First-principles data

Formula; Space group; Case; lab value; Theory; Result
YPd2Si; No. 62; -; -; DFT-r2SCAN; "unit cell dimension a 7.335 Å; cell parameter along the b axis 6.931 Å; unit cell dimension c 5.514 Å; ρ 7.814 g/cc; mean nearest-neighbour (NN) spacing 2.600 Å; minimum distance between any two atoms 2.479 Å"
magnesium tetraboride; No. 1; -; -; DFT-r2SCAN; "unit cell dimension a 7.021 Å; cell parameter along the b axis 7.019 Å; unit cell dimension c 8.594 Å"
Ga7N3P4; No. 8; Si_Ga (site 4 of 7), sublattice concentration 1/21; -; DFT-r2SCAN; "unit cell dimension a 6.206 Å; cell parameter along the b axis 3.582 Å; unit cell dimension c 20.62 Å; mean distance between the dopant and the closest atom 1.746 Å; relative change in volume per atom 0.102 %"
cubic Laves phase YbFe2; -; -; a = 7.239 Å (MgCu2 type (C15)); DFT-r2SCAN; unit cell dimension a 7.303 Å
wurtzite InAs; P63mc; Pd substituting for In, 5.56% Pd; -; DFT-r2SCAN; "unit cell dimension a 4.276 Å; unit cell dimension c 7.098 Å; average distance from the dopant site to its 4 nearest neighbors 2.457 Å; relative change in volume per atom -1.389 %"
CaNb6Sn6; No. 191; In_Sn (site 1 of 3), sublattice concentration 1/12; -; DFT-r2SCAN; "unit cell dimension a 5.785 Å; unit cell dimension c 9.771 Å; average distance from the dopant site to its 6 nearest neighbors 2.985 Å; relative change in volume per atom 0.387 %"
ordered Sr0.375Ca0.625; No. 65; Y_Sr (next to 10 Ca and 2 Sr), 16.7% Y substitution; -; DFT-r2SCAN; "unit cell dimension a 11.37 Å; cell parameter along the b axis 11.51 Å; unit cell dimension c 5.654 Å; average distance from the dopant site to its 12 nearest neighbors 3.943 Å; relative change in volume per atom -3.560 %"
mercury monoxide; No. 154; -; a = 3.577, c = 8.681 Å (trigonal); r2SCAN+rVV10; "unit cell dimension a 3.567 Å; unit cell dimension c 8.732 Å"
GaAl4N2P3; No. 119; -; -; DFT-r2SCAN; "unit cell dimension a 3.581 Å; unit cell dimension c 24.58 Å; ρ 3.146 g/cc; mean nearest-neighbour (NN) spacing 2.122 Å; minimum distance between any two atoms 2.005 Å"
CaGeO3 perovskite; Pnma; K substituting for Ca, 25% K; -; DFT-r2SCAN; "unit cell dimension a 5.312 Å; cell parameter along the b axis 7.467 Å; unit cell dimension c 5.312 Å; average distance from the dopant site to its 8 nearest neighbors 2.638 Å; relative change in volume per atom 1.725 %"
Cu3P; P63cm; -; a = 6.954, c = 7.149 Å (hP24); DFT-r2SCAN; "unit cell dimension a 6.909 Å; unit cell dimension c 7.131 Å"
Ca4Ir; No. 221; Co_Ir, sublattice concentration 1/8; -; DFT-r2SCAN; "unit cell dimension a 5.588 Å; average distance from the dopant site to its 6 nearest neighbors 2.793 Å; relative change in volume per atom -0.313 %"
ordered Ga0.5Al0.5As0.5Sb0.5; No. 160; Pb_Ga (next to 4 As), sublattice concentration 1/8; -; DFT-r2SCAN; "unit cell dimension a 4.234 Å; unit cell dimension c 41.15 Å; average distance from the dopant site to its 4 nearest neighbors 2.774 Å; relative change in volume per atom 2.578 %"
4Hb-TaS2; P63/mmc; Cl substituting for S (site 1 of 2), 1 in 24; -; r2SCAN+D3(BJ); "unit cell dimension a 3.347 Å; unit cell dimension c 23.81 Å; average distance from the dopant site to its 3 nearest neighbors 2.627 Å; relative change in volume per atom 0.603 %"
Cs2KI3; -; slab cut parallel to the (11-20) plane, roughly 10 Å in thickness, corresponding to a {110} face of the cubic parent; -; DFT-PBEsol; "unit cell dimension a 9.070 Å; cell parameter along the b axis 12.94 Å; mean nearest-neighbour (NN) spacing 3.572 Å; vertical height h between the lowest and highest atoms 8.182 Å"
ordered Cd0.5Hg0.5Se0.25Te0.75; No. 38; -; -; DFT-r2SCAN; "unit cell dimension a 4.579 Å; cell parameter along the b axis 9.148 Å; unit cell dimension c 12.90 Å"